According to r2SCANh, Ba2Cu2O3 in C2/m has a magnetic moment of 0.00 μ_B/atom.

According to DFT-r2SCAN, SrIn12O19 in P63/mmc has a magnetic moment of 0.00 μ_B/atom.

At the r2SCAN+rVV10 level, KAg2SbS4 in I-42m shows a magnetic moment of 0.00 μ_B/atom.

At the DFT-r2SCAN level, Ga2La3Zn3 in Cmcm shows a magnetic moment of 0.00 μ_B/atom.

According to DFT-r2SCAN, CeNi4Zn8 in I4/mmm has a magnetic moment of 0.00 μ_B/atom.

At the rev-vdW-DF2 level, Mg2In2Te5 in P-3m1 shows a magnetic moment of 0.00 μ_B/atom.

At the DFT-r2SCAN level, BiMg2O4 in C2/m shows a magnetic moment of 0.00 μ_B/atom.

At the DFT-r2SCAN level, Li5O4Sc in P2/m shows a magnetic moment of 0.00 μ_B/atom.